First-principles data

Q: What does PET-OMat-S (machine-learned potential) give for In₆Te₂SeS₁₂ [I4/m]?
A: The E_form is -0.4 eV per atom.